DFT results

formula; system; method; remark; result
non-crystalline Si3N4 with 4.3 surface NH2 and 4.3 surface NH per square nanometer; "reaction [C4H7O2]* + Mo(CO)6 → [C4H7O2]Mo(CO)5* + CO at a full inhibitor layer of butanoic acid (bound by nPrCOOH + NH2* → C4H7O2* + NH3; 4.3 per nm²), less one molecule per cell,, 1.16 nm² periodic slab model"; r²SCAN+rVV10; "not checked against measurements; its edge-sharing tetrahedra may be unusually reactive; one patch of a glass that a learned potential made; the slab has a lower form"; "transition-state energy (relative to the separated reactants) 0.77 eV; activation barrier (from the adsorbed state) 1.42 eV; reaction energy (from the separated reactants to the adsorbed products) 0.36 eV; reaction energy (from the separated reactants to the separated products) 0.48 eV"
hydrogen-free silicon oxycarbide glass with 9 atomic percent carbon (simulated as Si42C10O64); one Ar atom, guest in the most stable position of one cell, its centre 3.45 Å from the nearest atom of the empty glass, nearest guest–host pair Ar–O at 3.45 Å; PBE0-D3(BJ) on r²SCAN+rVV10 geometries; "not checked against measurements; the glass is a bond-switching model"; solution energy (from the free gas, negative if bound) -0.27 eV